With transition-state theory on HSE06-D3(BJ)//r2SCAN+rVV10, we obtain for MoCl5 adsorbed on a full inhibitor layer of CF3C2H4SH (bound by CF3C2H4SH + OH* → C3H4SF3* + H2O; 2.7 per nm²) on amorphous Al2O3 surface with an OH density of 7.2 nm⁻² (1.11 nm² cell) (remark: not checked against measurements; one patch of a glass that a learned potential made; the slab has a lower form; with estimated vibrations) an activation energy of non-dissociative desorption at 400 °C (Arrhenius) of 1.85 eV, a log10 of the molecular desorption rate constant in s⁻¹ at 250 °C of 1.6, a log10 of the molecular desorption rate constant in s⁻¹ at 400 °C of 5.6 and a log10 of the molecular desorption rate constant in s⁻¹ at 550 °C of 8.1. Calculations on butanethiol adsorbed on clean Rh(111) (0.99 nm² cell) with transition-state theory on rev-vdW-DF2//r2SCAN+rVV10 (remark: this method missed its lab check on desorption; its electronic state is in doubt; r2SCAN+rVV10's magnetism here may be an artefact) yield an activation energy of non-dissociative desorption at 250 °C (Arrhenius) of 1.58 eV, a log10 of the molecular desorption rate constant in s⁻¹ at 150 °C of -0.8, a log10 of the molecular desorption rate constant in s⁻¹ at 250 °C of 2.8, a log10 of the molecular desorption rate constant in s⁻¹ at 350 °C of 5.2 and a log10 of the molecular desorption rate constant in s⁻¹ at 450 °C of 7.0. With transition-state theory on HSE06-D3(BJ)//r2SCAN+rVV10, we obtain for H2 adsorbed on amorphous HfO2 with 6.7 OH per nm², carrying the product of O-H* + RuO4 → O-RuO3(OH)* (1.19 nm² cell) (remark: not checked against measurements; one patch of a glass that a learned potential made) an activation energy of non-dissociative desorption at 250 °C (Arrhenius) of 0.06 eV, a log10 of the molecular desorption rate constant in s⁻¹ at 150 °C of 11.9, a log10 of the molecular desorption rate constant in s⁻¹ at 250 °C of 12.1, a log10 of the molecular desorption rate constant in s⁻¹ at 350 °C of 12.2 and a log10 of the molecular desorption rate constant in s⁻¹ at 450 °C of 12.2. Calculations on RuO4 adsorbed on a full inhibitor layer of acetylacetone (enol) (bound by Hacac → C5H7O2* + ½ H2; 3.4 per nm²) on clean TiN(100) (1.78 nm² cell) with transition-state theory on r2SCAN+rVV10 (remark: not checked against measurements; each molecule is taken to wait as the bound ion; it binds more strongly between the inhibitors; its electronic state is in doubt; the adsorbed precursor is ionized, so this holds only at about one per cell; with estimated vibrations) yield an activation energy of non-dissociative desorption at 250 °C (Arrhenius) of 1.53 eV, a log10 of the frequency factor for molecular desorption in s⁻¹ at 250 °C of 15.4, a log10 of the molecular desorption rate constant in s⁻¹ at 150 °C of -2.8, a log10 of the molecular desorption rate constant in s⁻¹ at 250 °C of 0.7 and a log10 of the molecular desorption rate constant in s⁻¹ at 350 °C of 3.0. With transition-state theory on HSE06-D3(BJ)//r2SCAN+rVV10, we obtain for H2O adsorbed on a full inhibitor layer of (dimethylamino)trimethylsilane (bound by SiMe3(NMe2) + H* → SiC3H9* + C2H7N; 2.8 per nm²) on amorphous SiO2 surface with an OH density of 4.1 nm⁻² (1.45 nm² cell) (remark: r2SCAN+rVV10 missed its lab check on layers' densities and losses; one patch of a glass that a learned potential made; the slab has a lower form) an activation energy of non-dissociative desorption at 250 °C (Arrhenius) of 0.39 eV, a log10 of the molecular desorption rate constant in s⁻¹ at 150 °C of 10.7, a log10 of the molecular desorption rate constant in s⁻¹ at 250 °C of 11.6, a log10 of the molecular desorption rate constant in s⁻¹ at 350 °C of 12.2 and a log10 of the molecular desorption rate constant in s⁻¹ at 450 °C of 12.6. With transition-state theory on rev-vdW-DF2//r2SCAN+rVV10, we obtain for (cyclopentadienyl)tris(dimethylamido)hafnium adsorbed on a full inhibitor layer of trimethoxy(propyl)silane (bound by Si(nPr)(OMe)3 → SiC6H15O3* + ½ H2; 1.9 per nm²), less one molecule per cell, on clean Ru(0001) (1.57 nm² cell) (remark: not checked against measurements; with estimated vibrations) an activation energy of non-dissociative desorption at 250 °C (Arrhenius) of 1.81 eV, a log10 of the molecular desorption rate constant in s⁻¹ at 150 °C of 2.3, a log10 of the molecular desorption rate constant in s⁻¹ at 250 °C of 6.4 and a log10 of the molecular desorption rate constant in s⁻¹ at 350 °C of 9.2. Calculations on Si2Cl6 adsorbed on a full inhibitor layer of aniline (bound by aniline → C6H6N* + ½ H2; 2.0 per nm²) on clean W(110) (1.48 nm² cell) with transition-state theory on optB88-vdW//r2SCAN+rVV10 (remark: not checked against measurements; with estimated vibrations) yield an activation energy of non-dissociative desorption at 400 °C (Arrhenius) of 2.08 eV, a log10 of the molecular desorption rate constant in s⁻¹ at 250 °C of -2.4, a log10 of the molecular desorption rate constant in s⁻¹ at 400 °C of 2.1 and a log10 of the molecular desorption rate constant in s⁻¹ at 550 °C of 4.9. With transition-state theory on optB88-vdW//r2SCAN+rVV10, we obtain for aniline adsorbed on β-Si3N4(0001) with 6.0 Si-H and 6.0 NH per nm² (1.50 nm² cell) (remark: not checked against measurements) an activation energy of non-dissociative desorption at 250 °C (Arrhenius) of 0.64 eV, a log10 of the molecular desorption rate constant in s⁻¹ at 150 °C of 9.3, a log10 of the molecular desorption rate constant in s⁻¹ at 250 °C of 10.8, a log10 of the molecular desorption rate constant in s⁻¹ at 350 °C of 11.8 and a log10 of the molecular desorption rate constant in s⁻¹ at 450 °C of 12.4. Calculations on (1-ethyl-1,4-cyclohexadiene)(ethylbenzene)ruthenium adsorbed on bare Pt(111) (1.07 nm² cell) with transition-state theory on optB88-vdW//r2SCAN+rVV10 (remark: not checked against measurements; crowded by its periodic images; its electronic state is in doubt; the adsorbed molecule has a nearly broken bond) yield an activation energy of non-dissociative desorption at 250 °C (Arrhenius) of 3.00 eV, a log10 of the molecular desorption rate constant in s⁻¹ at 150 °C of -15.3, a log10 of the molecular desorption rate constant in s⁻¹ at 250 °C of -8.5, a log10 of the molecular desorption rate constant in s⁻¹ at 350 °C of -3.9 and a log10 of the molecular desorption rate constant in s⁻¹ at 450 °C of -0.5. Calculations on HfCl4 adsorbed on a full inhibitor layer of butanethiol (bound by BuSH + OH* → C4H9S* + H2O; 5.2 per nm²), less one molecule per cell, on amorphous InGaZnO4 with 6.9 OH per nm² (1.16 nm² cell) with transition-state theory on optB88-vdW//r2SCAN+rVV10 (remark: not checked against measurements; one patch of a glass that a learned potential made; the slab has a lower form; with estimated vibrations) yield an activation energy of non-dissociative desorption at 250 °C (Arrhenius) of 0.95 eV, a log10 of the molecular desorption rate constant in s⁻¹ at 150 °C of 7.6, a log10 of the molecular desorption rate constant in s⁻¹ at 250 °C of 9.8 and a log10 of the molecular desorption rate constant in s⁻¹ at 350 °C of 11.3. Calculations on H2 adsorbed on Si(100)-(2×1), with one H on each dimer atom, carrying the product of Si-H* + RuCpEt(CO)2 → Si-RuEt(CO)2* + CpH (1.18 nm² cell) with transition-state theory on HSE06-D3(BJ)//r2SCAN+rVV10 (remark: not checked against measurements; includes a rearrangement of the surface) yield an activation energy of non-dissociative desorption at 250 °C (Arrhenius) of 0.67 eV, a log10 of the molecular desorption rate constant in s⁻¹ at 150 °C of 7.4, a log10 of the molecular desorption rate constant in s⁻¹ at 250 °C of 8.9, a log10 of the molecular desorption rate constant in s⁻¹ at 350 °C of 9.9 and a log10 of the molecular desorption rate constant in s⁻¹ at 450 °C of 10.7. With transition-state theory on rev-vdW-DF2//r2SCAN+rVV10, we obtain for H2O adsorbed on a full inhibitor layer of (dimethylamino)trimethylsilane (bound by SiMe3(NMe2) + H* → SiC3H9* + C2H7N; 3.0 per nm²) on hydroxylated monoclinic ZrO2(-111), with 4.5 bridging OH per nm² (1.33 nm² cell) (remark: r2SCAN+rVV10 missed its lab check on layers' densities and losses) an activation energy of non-dissociative desorption at 250 °C (Arrhenius) of 0.59 eV, a log10 of the molecular desorption rate constant in s⁻¹ at 150 °C of 9.6, a log10 of the molecular desorption rate constant in s⁻¹ at 250 °C of 11.0, a log10 of the molecular desorption rate constant in s⁻¹ at 350 °C of 11.9 and a log10 of the molecular desorption rate constant in s⁻¹ at 450 °C of 12.5. With transition-state theory on optB88-vdW//r2SCAN+rVV10, we obtain for diethyl disulfide adsorbed on bare Mo(110) (1.12 nm² cell) (remark: not checked against measurements) an activation energy of non-dissociative desorption at 250 °C (Arrhenius) of 2.13 eV, a log10 of the molecular desorption rate constant in s⁻¹ at 150 °C of -7.9, a log10 of the molecular desorption rate constant in s⁻¹ at 250 °C of -3.0, a log10 of the molecular desorption rate constant in s⁻¹ at 350 °C of 0.3 and a log10 of the molecular desorption rate constant in s⁻¹ at 450 °C of 2.6. With transition-state theory on optB88-vdW//r2SCAN+rVV10, we obtain for H2 adsorbed on bare WC(0001), ending in W (0.88 nm² cell) (remark: not checked against measurements) an activation energy of non-dissociative desorption at 250 °C (Arrhenius) of 0.32 eV, a log10 of the molecular desorption rate constant in s⁻¹ at 150 °C of 10.7, a log10 of the molecular desorption rate constant in s⁻¹ at 250 °C of 11.4, a log10 of the molecular desorption rate constant in s⁻¹ at 350 °C of 11.9 and a log10 of the molecular desorption rate constant in s⁻¹ at 450 °C of 12.3. Calculations on SiCl4 adsorbed on bare Ge(100), with buckled dimers (p(2×2)) (1.28 nm² cell) with transition-state theory on rev-vdW-DF2//r2SCAN+rVV10 (remark: this method missed its lab check on desorption) yield an activation energy of non-dissociative desorption at 250 °C (Arrhenius) of 0.28 eV, a log10 of the molecular desorption rate constant in s⁻¹ at 150 °C of 12.3 and a log10 of the molecular desorption rate constant in s⁻¹ at 250 °C of 12.9. Calculations on MoO2Br2 adsorbed on amorphous TiO2 surface with an OH density of 4.1 nm⁻² (1.46 nm² cell) with transition-state theory on HSE06-D3(BJ)//r2SCAN+rVV10 (remark: not checked against measurements; one patch of a glass that a learned potential made) yield an activation energy of non-dissociative desorption at 250 °C (Arrhenius) of 1.21 eV, a log10 of the molecular desorption rate constant in s⁻¹ at 150 °C of 4.1, a log10 of the molecular desorption rate constant in s⁻¹ at 250 °C of 6.9, a log10 of the molecular desorption rate constant in s⁻¹ at 350 °C of 8.7 and a log10 of the molecular desorption rate constant in s⁻¹ at 450 °C of 10.1.